Calculated properties

With r2SCANh, we obtain for Li2MoO4 [I-4, No. 82] a formation energy of -2.25 eV per atom. Experiment gives Li2MoO4 (R-3) a formation enthalpy of -363.36 kcal/mol (298 K). With GGA-PBE, we obtain for Pr2O2Se [P-3m1, No. 164] (non-spin-polarized) a formation energy of -2.94 eV per atom.